First-principles data

DFT (LDA) run on anti-aligned PtSe2 bilayer with a lateral offset midway between those of AbC AcB and AbC BaC stacking, site order bottom to top, uppercase = anion, E_ext = D/ε0 along +z (up), fixed ions (remark: not checked against measurements) finished: stacking energy ΔE_stack relative to the AbC AcB registry (applied out-of-plane field 2 V/nm) = 38.09 meV per unit cell